When NbTaGeSi₃ in P4mm, no. 99 is calculated with GGA-PBEsol, the ΔE_f is -0.47 eV per atom. We ran r²SCAN on Zn₄Cu₁₁GeSe₁₆ in R3m, no. 160 and found that its ΔE_f is -0.37 eV per atom. When the (0001) facet of Lu₂LiKO₄ in R3m, no. 160 is calculated with r²SCAN, the specific surface energy is 0.70 J/m2. We ran r2SCAN+D4 on AsTe₂ in P3̄m1, no. 164 and found that its mean atomic volume is 29.0 Å^3/atom. When AlLiNaBTe₄ in I4̄, no. 82 is calculated with B3LYP (remark: without LO-TO splitting), the ω_max(Γ) is 494 cm-1. When VZnPN₄ in I2₁2₁2₁, no. 24 (temperature: 300) is calculated with Boltzmann equation in PET-MAD, on a structure that the potential relaxed and DFT didn't, the off-diagonal share of the lattice thermal conductivity at room temperature in an MLIP-based BTE calculation is 1.69 %, the four-phonon scattering rate normalized to the total rate for heat-carrying phonons at room temperature (BTE with MLP force constants) is 2.4 %, the Λ at κ_cum/κ_L = 0.5 (MLP-based phonon BTE, 300 K) is 120.6 nm, the phonon thermal conductivity along a at room temperature from the BTE with MLIP force constants is 19.03 W m-1 K-1, the lattice contribution to the thermal conductivity along b at room temperature (Boltzmann transport, ML interatomic potential) is 15.07 W m-1 K-1 and the κ_ph ∥ c (300 K, BTE, ML potential) is 15.46 W m-1 K-1. We ran r2SCAN+U on AlCo₇Cu₈O₁₆ in R3̄m, no. 166 and found that its magnetic moment per atom is 0.00 μB/atom. We ran r2SCAN+rVV10 on stannite Cu2ZnSiTe4 in I-42m (temperature: 300) and found that its lattice thermal conductivity along the c axis at room temperature (BTE, r2SCAN) is 8.04 W m-1 K-1. We ran GGA-PBEsol on SnLi₅Ge in R3m, no. 160 and found that its magnetic moment per atom is 0.00 μB/atom. When PdNiS₃ in P1̄, no. 2 is calculated with r2SCAN+rVV10, the theoretical density is 4.47 g cm⁻³, the cohesive energy per atom is 3.98 eV per atom and the density of states at the Fermi level is 0.136 per eV per atom. We ran a learned potential, on a structure that the potential relaxed and DFT didn't on CrGeSe in Pmn2₁, no. 31 and found that its MLIP-relaxed volume (no DFT relaxation) is 18.05 Å^3/atom, its E_f (MLIP energy and geometry, not DFT-relaxed) is -0.197 eV per atom and its MLIP energy above competing phases (MLIP-relaxed structure, no DFT relaxation) is 218 meV atom⁻¹. When WPtO₄ in Cmmm, no. 65 is calculated with r2SCAN+U, the theoretical density is 8.32 g cm⁻³, the energy relative to the most stable decomposition products is 254 meV atom⁻¹ and the density of states at the Fermi level is 0.14 per eV per atom. We ran r2SCAN+U on NiBi₂O₄ in P4/ncc, no. 130 and found that its bulk modulus is 71 GPa. We ran r²SCAN on Al₂Ca₅P₆ in Pbam, no. 55 and found that its modulus of rigidity (G) is 44 GPa and its Young's modulus is 108 GPa. We ran r²SCAN on LaOSe in P2₁/c, no. 14 and found that its magnetic moment per atom is 0.00 μB/atom. We ran r²SCAN on Zn₃Ag in P6₃/mmc, no. 194 and found that its signed spin polarisation of the current (majority +, minority −) is 0.00 %, its lowest intraband plasma frequency over all polarization directions is 8.84 eV, its largest principal plasma frequency is 8.86 eV, its ρ_0λ is 9.4 10⁻¹⁶ Ω m², its resistivity–mean free path product along the most favorable axis is 9.2 10⁻¹⁶ Ω m² and its resistivity–mean free path product along the least favorable axis is 9.5 10⁻¹⁶ Ω m². When In₂Cu₂Te₃I₂ in C2, no. 5 (temperature: 300) is calculated with Boltzmann equation in r2SCAN+rVV10, the average lattice thermal conductivity at room temperature (r2SCAN+rVV10) is 1.99 W m-1 K-1, the minimum over directions of the lattice thermal conductivity κ_l at room temperature from r2SCAN Boltzmann transport is 1.74 W m-1 K-1, the κ_L anisotropy (max/min) at room temperature from the r²SCAN phonon BTE is 1.34, the average phonon linewidth-to-frequency ratio at room temperature from the Boltzmann transport equation with r2SCAN is 3.20 % and the coherence fraction κ_C/(κ_P + κ_C) at room temperature from r2SCAN BTE calculations is 4.00 %. When RuTa₂KSe₃ in P2₁/m, no. 11 is calculated with vdW-DF3-opt2, the ΔE_f is -0.75 eV per atom. When CaB₃O₆H in Pna2₁, no. 33 is calculated with r²SCAN, the mean atomic volume is 9.3 Å^3/atom. When CsRbGa2TaO5(AsO4) in P21 (temperature: 300) is calculated with HSE, the highest principal lattice thermal conductivity at room temperature from the Peierls–Boltzmann equation with the HSE06 hybrid functional is 1.11 W m-1 K-1, the average isotopically pure lattice thermal conductivity at room temperature (BTE, HSE06) is 0.88 W m-1 K-1, the 4ph share of the total scattering rate of heat-carrying phonons at room temperature (HSE06 phonon BTE) is 28.6 %, the phonon mean-free-path at a normalised accumulated thermal conductivity of 0.5 at room temperature (Peierls–Boltzmann equation, HSE06) is 1.4 nm, the aa component of the lattice thermal conductivity tensor at room temperature (phonon Boltzmann equation, DFT-HSE06) is 0.74 W m-1 K-1 and the HSE06 phonon thermal conductivity in the b direction at room temperature from Boltzmann transport theory is 1.11 W m-1 K-1. When WTi₃ in Fm3̄m, no. 225 is calculated with r²SCAN, the ΔE_f is 0.06 eV per atom. When AuMn₂ in I4/mmm, no. 139 is calculated with r²SCAN, the modulus of rigidity (G) is 55 GPa and the Young's modulus is 141 GPa. We ran r²SCAN on Fe₄CsTe₄ in C2/m, no. 12 and found that its maximum local magnetic moment is 3.10 Bohr magnetons, its μ_0M is 0.00 T, its magnitude of the spin polarisation of the Fermi-level density of states is 0.00 % and its FM stabilisation energy against the most favourable competing order is -138 meV per magnetic atom. We ran the bands' velocities (r2SCAN, with PBEsol's spin-orbit correction) on Ga₂Zn₄NbTa in P4/mmm, no. 123 (spin-orbit: if heavy) and found that its bare plasma frequency from the r2SCAN functional, after any correction for spin-orbit effects is 5.10 eV.